PET-OMat-S (machine-learned potential) predicts that MnCu4In (space group F-43m) (+3% uniaxial strain along [110], other dimensions held) (remark: without LO-TO splitting) has a highest phonon wavenumber at q = 0 (without LO–TO splitting) of 301 cm⁻¹.